DFT-r2SCAN run on Bi2Sb2STe2Se3 [Cm] (remark: doubtful: it includes the strain energy of another functional's geometry) finished: mixing energy relative to Bi2Sb2STe5 and Bi2Sb2SSe5 in the C2/m structure = -9.933 meV/atom